- clean Al(111) single-crystal surface, ordered monolayer of the amine C8H19N (R-NH2 → RNH2*, R = octyl), 4.84 molecules per nm², 1 per cell: BEEF-vdW on rev-vdW-DF2 geometries (remark: this kind of calculation missed its lab check; such changes were mostly too negative; a thicker slab binds a little more weakly; its size may be too small, as electrons can leak through the layer) ΔWF upon coating -2.39 eV